{"formula": "Ti3CoSi2", "sg": "Pnnm, no. 58", "xc": "PBEsol", "volume [Å³ per atom]": 13.9}
{"formula": "Zr2Ti2C3N", "sg": "R-3m, no. 166", "case": "(11-20) facet, 7.9 Å thick film", "xc": "r2SCAN", "mean distance to the nearest neighbour [Å]": 2.136, "distance between the film's outermost nuclei [Å]": 6.542, "shortest distance between two atoms [Å]": 2.012}
{"formula": "Sc3PdAg2", "sg": "P4/mmm", "case": "(110) surface, 9.4 Å film", "xc": "vdW-DF-C09", "remark": "doubtful: it includes the strain energy of another functional's geometry", "surface energy [J/m²]": 1.56}
{"formula": "RuWO5", "sg": "Amm2, no. 38", "xc": "r2SCAN-L", "density of states within about 0.4 eV of the Fermi level [states/eV per atom]": 0.257}
{"formula": "Mo2SeTe3", "case": "neutral Te vacancy (site 1 of 3) in a sheet, 36-atom cell", "xc": "HSE06", "density of states within about 0.4 eV of the Fermi level [states/eV per atom]": 0.237}
{"formula": "LiUN2", "sg": "I41/amd", "case": "(001) surface, 8.3 Å film", "xc": "LDA", "work function [eV]": 2.30}
{"formula": "VOF2", "sg": "Cc", "case": "Al substituting for V, 1 in 8", "xc": "HSE06", "remark": "doubtful", "calculated widest gap near the Fermi level [eV]": 2.348}
{"formula": "SrCo2Sb2", "sg": "I4/mmm, no. 139", "xc": "HSE06", "magnetic moment [μB per atom]": 0.67}